Crystal	System	Method	Remark	Result
slab model of the monoclinic HfO₂ (111) surface (P21/c, free-standing, 5 cation layers)	with 2 × (O replaced by NH) on each face per 49 Å² cell	PBEsol on r2SCAN+rVV10 geometries	not checked against measurements; sensitive to the arrangement of H	absolute value of the vacuum-level discontinuity across the film 0.00 eV
a free-standing (100) film of 6 cation layers cut from antipolar orthorhombic (Pbca) Hf0.5Zr0.5O2	indexed on a 10.0 × 5.2 × 5.1 Å cell, Hf and Zr in alternate planes, with 3 H2O taken up on each face per 27 Å² cell	LDA on r2SCAN+rVV10 geometries	not checked against measurements; some molecules are loosely bound and turn easily; sensitive to the arrangement of H	absolute value of the vacuum-level discontinuity across the film 1.41 eV
slab model of the monoclinic ZrO₂ (011) surface (P21/c, free-standing, 8 cation layers)	with 5 H2O taken up on each face per 38 Å² cell	LDA on r2SCAN+rVV10 geometries	not checked against measurements; some molecules are loosely bound and turn easily; sensitive to the arrangement of H	absolute value of the vacuum-level discontinuity across the film 0.00 eV
free-standing wurtzite (P6_3mc) GaN(112̄0) slab with 10 cation layers	with 1 HCl taken up on each face per 29 Å² cell	r2SCAN+rVV10	not checked against measurements; sensitive to the arrangement of H	absolute value of the vacuum-level discontinuity across the film 0.00 eV; ionisation energy change ΔIE from the bare film (bulk band-edge reference, two-face average) 1.11 eV
unsupported 4-cation-layer slab model of the rutile (P42/mnm) TiO₂ (110) surface	2×1 cell, with 2 HF taken up on each face per 38 Å² cell	r2SCAN+rVV10	not checked against measurements; sensitive to the arrangement of H	absolute value of the vacuum-level discontinuity across the film 0.00 eV; ionisation energy change ΔIE from the bare film (bulk band-edge reference, two-face average) -0.28 eV
unsupported ultrathin film of alpha-phase Al₂O₃ (corundum, R3̄c) consisting of 8 cation layers parallel to (011̄2)	indexed on a 4.8 × 4.8 × 13.0 Å cell, with 2 H2O taken up on each face per 24 Å² cell	LDA on r2SCAN+rVV10 geometries	not checked against measurements; sensitive to the arrangement of H	absolute value of the vacuum-level discontinuity across the film 0.01 eV